Simulation summary

[DFT (PBEsol)] Nb3TaN4 (Amm2), neutral vacant Nb site (site 3 of 3), relative to the pure elements, supercell of 24 atoms: ΔE_f = 3.7 eV
[rev-vdW-DF2] Ga5InP3Sb3 (P1), neutral Sb antisite on the Ga site (site 5 of 5), relative to the pure elements, supercell of 24 atoms (remark: doubtful: it includes the strain energy of another functional's geometry): ΔE_f = 1.9 eV
[WC] MgHg2Zn3Te6 (P3m1), neutral Zn vacancy (site 3 of 3), 48-atom cell, from the pure elements (remark: doubtful: it includes the strain energy of another functional's geometry): ΔE_f = 1.9 eV
[vdW-DF-C09] TiRhCuSn (F-43m), neutral Ti-on-Cu antisite, 32-atom cell, from the pure elements (remark: doubtful: it includes the strain energy of another functional's geometry): ΔE_f = -0.3 eV
[OFR2] AlCu6Mg (P-6m2), neutral Mg antisite on the Cu site (site 2 of 2), relative to the pure elements, supercell of 24 atoms (remark: doubtful: it includes the strain energy of another functional's geometry): ΔE_f = 0.5 eV
[r²SCAN+rVV10] MoCrC (P3m1), neutral Cr-on-Mo antisite, 27-atom cell, from the pure elements (remark: doubtful: it includes the strain energy of another functional's geometry): ΔE_f = 0.5 eV
[r²SCAN+rVV10+SOC] In7P5Sb2 (P1), neutral P-on-Sb antisite (site 1 of 2), 28-atom cell, from the pure elements (remark: doubtful: it includes the strain energy of another functional's geometry): ΔE_f = -0.3 eV
[r2SCAN meta-GGA] Ga2Co2Sr (I4/mmm), neutral vacant Co site, relative to the pure elements, supercell of 25 atoms: ΔE_f = 0.2 eV